Calculated properties

DFT-PBEsol predicts that wurtzite GaSb(11-20) (8.6 Å thick) has a CBM depth below vacuum of 3.90 eV. Experimentally, GaSb (cubic, F-43m) has an electron affinity of 4.06 eV (300 K).
DFT-PBE gives HfNbO4(101) in P4/mmm (5.8 Å thick) a specific surface energy of 0.82 J m⁻².
PET-OMat-S (machine-learned potential) gives MgCdZn3Se5 in Imm2 a bulk modulus of 51 GPa.
DFT-PBE predicts that Va_N (q = 0) (site 1 of 4) in Hf4TiCN4 in Cm (relative to the pure elements, supercell of 30 atoms) has a formation enthalpy of 2.72 eV.
DFT-PBE gives Cd2MgZnS3Te in Pm a theoretical widest band gap in the vicinity of the Fermi level of 1.161 eV and a theoretical energy of the lowest unoccupied state relative to the highest occupied state of 1.161 eV.
DFT-r2SCAN gives O_F in alpha-quartz BeF2 in P3_121 (16.7% O substitution) (remark: doubtful: two programs disagree under PBEsol) a change in cell volume per atom of 1.596 %.
DFT-PBEsol gives Hg2MgSTe2(100) in Imm2 (8.9 Å thick) a theoretical E_gap of 0.58 eV.
DFT (LDA) predicts that In2NP(11-20) in P3m1 (7.6 Å thick) has a theoretical E_gap of 0.63 eV.
LAK predicts that P_Se (site 2 of 3) in SnSSe in P3m1 (1 in every 12 substituted) (remark: doubtful: the moment doesn't fit the electron count, so bands are partly filled on this k-mesh) has a net spin magnetization integrated over the cell of 0.778 μ_B and a max. atomic spin moment ms of 0.155 μ_B.
PBE+D3(BJ) predicts that S_Bi (q = 0) (next to 3 S) in Bi3Te2S in P-3m1 (36-atom simulation cell) has a mean outward NN displacement Δr around the defect of -0.193 Å and a maximum atomic displacement in the host lattice of 0.447 Å.
DFT-PBE predicts that a freestanding sheet of PtPdSe2Te2 has a theoretical E_gap of 1.25 eV.
DFT-r2SCAN predicts that GeHfO4 in P6_3mc has a lattice constant a of 5.974 Å, a unit cell dimension c of 9.749 Å, a volumetric mass density of 3.474 g/cm³, an avg. NN distance rNN of 1.766 Å and a minimum interatomic distance of 1.735 Å.
DFT-PBEsol predicts that AgBiS2(11-20) in R-3m (8.0 Å thick) has a specific surface energy of 0.49 J m⁻².
HSE06@PBE gives SnSi5(100) in I-4m2 (d_slab = 4.0 Å, hydrogen termination) a CBM depth below vacuum of 2.88 eV.
DFT-PBEsol predicts that the (100) surface of Nb2C in Pnma (21.7 Å film) has a DOS near EF (about ±0.2 eV) of 0.525 states/eV per atom.
DFT-r2SCAN predicts that Ga_P (q = 0) (site 2 of 4) in ordered Ga0.25Al0.75P in P1 (32-atom simulation cell) has a net spin magnetization integrated over the cell of 1.999 μ_B and a max. atomic spin moment ms of 0.365 μ_B.